DFT results

| Formula | Case | Theory | Remark | Result |
|---|---|---|---|---|
| P63/mmc Ru(0001) on R-3m Bi(0001) | - | r²SCAN+rVV10 | - | work of separation (WoS) 1.62 J/m²; shortest interfacial contact distance 2.83 Å; work function difference (Ru minus Bi) 1.14 eV |
| Rh2Sn on GaN(0001) | - | r²SCAN with HSE06 band edges | this method failed its lab check | n-type Schottky barrier 1.28 eV; p-type Schottky barrier 1.87 eV |
| Ta2AlC(0001) on Ba2NF(0001) | - | r²SCAN+rVV10 | this method failed a lab check: work of separation | work of separation (WoS) 1.36 J/m² |
| Zn0.0625Cd0.0625Mg0.875S/Ge, (110) orientation, at the in-plane lattice constant of Ge | - | HSE06+SOC | - | valence band step from Ge to Zn0.0625Cd0.0625Mg0.875S -3.041 eV; computed energy gap of Zn0.0625Cd0.0625Mg0.875S 4.153 eV; computed energy gap of Ge 0.716 eV |
| AlSb/CdS0.625Te0.375, (110) orientation, at the in-plane lattice constant of GaSb | - | HSE06+SOC | this method failed a lab check: barrier for electrons | conduction band step from AlSb to CdS0.625Te0.375 -1.109 eV |
| InSe(0001) [P-6m2] on cubic CdS(111)A | - | r²SCAN+rVV10 | - | work of separation (WoS) 0.37 J/m²; shortest interfacial contact distance 3.03 Å; interfacial dipole -0.38 eV |
| Pnnm In4Se3(100) on P-3m1 Ge2Sb2Te5(0001) | - | r²SCAN+rVV10 with HSE06 band edges | - | valence band step from Ge2Sb2Te5 to In4Se3 0.19 eV; conduction band step from Ge2Sb2Te5 to In4Se3 0.48 eV |
| Pbcn FeAl3Si2(001) on P4/nmm BaHfN2(001) | - | r²SCAN+rVV10 | - | shortest interfacial contact distance 1.87 Å; interfacial dipole 4.19 eV |
| 3C-SiC(100)–NbPtSi interface | - | r²SCAN | - | specific interface energy γi 1.71 J/m² |
| GaN(0001)–Yb3Si5 interface | - | r²SCAN | - | specific interface energy γi 1.19 J/m² |
| LaOCl(001) (matlockite structure) with a TiAl(101) overlayer | - | r²SCAN+rVV10 with HSE06 band edges | - | n-type Schottky barrier 1.38 eV |
| NiSi(001) on HfSiO4(110) | - | r²SCAN+rVV10 | - | shortest interfacial contact distance 1.71 Å; interfacial dipole 0.43 eV |
| WSeS/GaSe van der Waals heterostructure | - | r²SCAN+rVV10 with HSE06 band edges | this method failed a lab check: barrier for holes | valence band step from WSeS to GaSe -0.445 eV |
| Pt(111) on LaGaO3(120) (orthorhombic perovskite structure) | - | r²SCAN+rVV10 | - | equilibrium interface separation deq 1.90 Å |
| SiO2/Si(001) interface with Ge substituted for Si, modeled with a dimer | 1.69×10¹⁴ per cm² | r²SCAN | an idealized interface; this method failed its lab check | segregation energy relative to bulk silicon -0.07 eV; ΔV_dopant (electron energy, SiO2 − Si) -0.04 eV |
| VGe2 on AlN(000-1) | - | r²SCAN with HSE06 band edges | this method failed its lab check | n-type Schottky barrier 2.50 eV; p-type Schottky barrier 3.11 eV |